r2SCAN+SOC gives the (110) surface of BaAu2InSn (space group P4/nmm) (7.3 Å film) a density of electronic states g(E) within roughly 0.2 eV on either side of the Fermi level of 0.593 states/eV per atom.
r2SCAN+D3(BJ) gives trigonal AlSCl (space group P3m1) an elastic constant C44 of 5.71 GPa and a νH of 0.267.